Crystal; Space group; Method; Remark; ΔH_mix relative to CoAgSi2 (Pmc21) and CoAgGe2 (Pmc21) [meV/atom]
CoAgSiGe; Pmc21; r²SCAN+rVV10; doubtful: it includes the strain energy of another functional's geometry; -6.314